DFT results

According to r²SCAN, BaEuSn (Pnma) has a Sn 5s orbital occupancy per atom of 1.5, a DOS-weighted average of E − E_VBM over occupied Sn 5s states of -6.65 eV, a Sn 5p orbital occupancy per atom of 3.7 and a DOS-weighted average of E − E_VBM over occupied Sn 5p states of -1.24 eV. At the r²SCAN level, La2SeF4 (P42/mnm) shows an avg. Bader vol. (La) of 18.2 Å^3, an avg. Bader vol. (Se) of 28.7 Å^3 and an avg. Bader vol. (F) of 12.9 Å^3. According to r²SCAN, Sr3Cu2Sn7 (Cmmm) has a bulk modulus B of 51 GPa. At the r²SCAN level, Sc3Pd2Zn4 (C2/m) shows an average net Bader charge per Sc atom of 1.53 e, an average net Bader charge per Pd atom of -1.07 e and an average net Bader charge per Zn atom of -0.61 e. According to r²SCAN, Y2VNi9 (P4/mmm) has an Im ε_inter at ħω = 3 eV of 21 and an Im ε_inter at ħω = 5 eV of 6.7. At the r²SCAN level, BaPdSn2Si (I4mm) shows a bulk modulus B of 69 GPa. According to r²SCAN, Ba2Zn2Ga3 (C2/m) (remark: metallic, and in good metals electrons carry most of the heat) has a ratio of bulk modulus to shear modulus of 1.92, a longitudinal wave velocity of 3.38 km/s, a S-wave velocity V_S of 1.87 km/s, an average sound speed v_avg of 2.09 km/s, a Debye temperature of 208 K and a glass limit of κ_lat of 0.44 W/mK. At the r²SCAN level, SrAgRu2O8 (C2/m) shows a silver electric field gradient (V_zz) of -2.57 ×10²¹ V/m², an EFG asymmetry (Ag) of 0.30, a strontium electric field gradient (V_zz) of -7.65 ×10²¹ V/m², an EFG asymmetry (Sr) of 0.21, a magnitude of the Sr quadrupole coupling constant of 56.4 MHz and a highest Sr NQR frequency of 9.37 MHz. At the r²SCAN level, Sr2ZnRhO6 (Fm-3m) shows a magnitude of the Zn quadrupole coupling constant of 0.289 MHz, a highest Zn NQR frequency of 0.087 MHz, a rhodium electric field gradient (V_zz) of -0.025 ×10²¹ V/m², an EFG asymmetry (Rh) of 0.00, an oxygen electric field gradient (V_zz) of 9.48 ×10²¹ V/m² and an EFG asymmetry (O) of 0.00. At the r²SCAN level, Ag3Zn8 (C2/m) shows an ω_p of 7.62 eV, a square root of the mean-square Fermi velocity of 12.5 ×10⁵ m/s, a ρ_0λ product of 11.5 ×10⁻¹⁶ Ω m², a plasma frequency along the direction where it is lowest of 6.56 eV, a largest principal value of ω_p of 8.15 eV and a product of resistivity and electron mean free path along the most favourable axis of 10.4 ×10⁻¹⁶ Ω m². According to r2SCAN+rVV10, K3YNp2S6 (C2/m) has a net spin moment of 0.67 μB/atom. According to r2SCAN+rVV10, C5H11N (P21/c) has a C 2p orbital occupancy per atom of 3.1, a DOS-weighted average of E − E_VBM over occupied C 2p states of -5.12 eV, a H 1s orbital occupancy per atom of 0.7, a DOS-weighted average of E − E_VBM over occupied H 1s states of -5.51 eV, a N 2p orbital occupancy per atom of 3.9 and a DOS-weighted average of E − E_VBM over occupied N 2p states of -4.08 eV. According to r²SCAN, K3Mg2NpS6 (C2/m) has a calculated E_g^dir of 0.98 eV and a bandgap calculated with spin–orbit coupling (SOC) of 0.84 eV. According to r²SCAN, W7Mo (R-3m) has a ρ × λ (worst axis) of 9.82 ×10⁻¹⁶ Ω m². At the r²SCAN level, ZrAu2 (P6/mmm) shows a Fermi-level density of states of 0.55 per eV per atom. According to r2SCAN shifted to the HSE06 gap, Ac2AuP2O (C2/m) has a calculated onset–gap separation (E_onset − E_gap) of 0.56 eV, a photon energy hν at the 10 per micron onset of direct absorption of 1.77 eV, a direct optical absorption coefficient α at λ = 589 nm of 21 per μm and a theoretical maximum power conversion efficiency of a 0.5 μm thick solar cell from direct absorption of 6.1 %. According to r²SCAN, Na2AgPbF8 (Cmmm) has a lead electric field gradient (V_zz) of 12.4 ×10²¹ V/m² and an EFG asymmetry (Pb) of 0.16. According to r2SCAN+U+rVV10, RbPbMnCl5 (C2/c) has a Curie–Weiss temperature of -3.9 K. According to r²SCAN, Sc2HfPt3Ge3 (Amm2) has a shear elastic modulus of 66.8 GPa, an E-modulus of 177 GPa, a Poisson's ratio ν of 0.32, a mass density of 11.7 g/cm^3, an incompressibility K of 164 GPa and a universal anisotropic index of 0.18. According to r2SCAN+rVV10, RaPb2Br6 (P-31m) has a formation energy from the elements of -1.46 eV atom⁻¹. At the r²SCAN level, IrPt4Cu3 (I4/mmm) shows an avg. Bader vol. (Ir) of 15.2 Å^3, an avg. Bader vol. (Pt) of 16.3 Å^3 and an avg. Bader vol. (Cu) of 10.1 Å^3. According to r2SCAN+U, beta-MnTe2O5 has a net spin moment of 0.00 μB/atom. According to r²SCAN, AuIrF6 (P-1) has a stiffness coefficient c45 of 0.4 GPa, a stiffness coefficient c46 of -3.3 GPa and a stiffness coefficient c56 of -8.5 GPa. At the r2SCAN+rVV10 level, (AsCl4)(AsF6) (P4/n) shows a stiffness coefficient c16 of 0.1 GPa. According to r²SCAN, CaNiRhGa2 (I-4m2) has a perceptual lightness L* of 80, an a* value of 1, a CIELAB b* of 6 and a CIE 1976 a,b chroma of 6. According to r²SCAN, BaSr2CaRh (P4/mmm) has an average net Bader charge per Ba atom of 0.47 e, an average net Bader charge per Sr atom of 0.99 e, an average net Bader charge per Ca atom of 0.93 e and an average net Bader charge per Rh atom of -3.24 e. At the r²SCAN level, RbLaO2 (R-3m) shows a stiffness coefficient c11 of 156 GPa, a stiffness coefficient c12 of 56.4 GPa, a stiffness coefficient c13 of 33.4 GPa, a stiffness coefficient c33 of 103 GPa, a stiffness coefficient c44 of 24.3 GPa and a stiffness coefficient c14 of 1.8 GPa. According to r2SCAN+rVV10 shifted to the HSE06 gap, C12H13N2O8V (P-1) has a refractive index (589 nm, nearly ⊥ bc plane) of 1.64, a n(589 nm) at 18° from c of 1.90 and a refractive index at 589 nm for light polarized at 32° to b of 1.92. At the r²SCAN level, K3LaF7 (Cm) shows a K 3p orbital occupancy per atom of 6.0, a centre of gravity of the occupied K 3p states with respect to the Fermi energy of -9.71 eV, a La 5d orbital occupancy per atom of 0.9, a centre of gravity of the occupied La 5d states with respect to the Fermi energy of -1.94 eV, a La 4f orbital occupancy per atom of 0.2 and a centre of gravity of the occupied La 4f states with respect to the Fermi energy of -1.27 eV. At the r²SCAN level, GaZr4S8 (F-43m) shows an Im ε_inter at ħω = 3 eV of 8.9 and an Im ε_inter at ħω = 5 eV of 4.5. At the r²SCAN level, Ti4Mo3Zn (Pmmm) shows a shear elastic modulus of 43.9 GPa, an E-modulus of 121 GPa, a Poisson's ratio ν of 0.37, a mass density of 7.23 g/cm^3, an incompressibility K of 160 GPa and a universal anisotropic index of 0.57. According to r²SCAN, La4CoInBi (Cmcm) has a 6p-projected local density of states at the Fermi level per eV per bismuth atom of 0.082.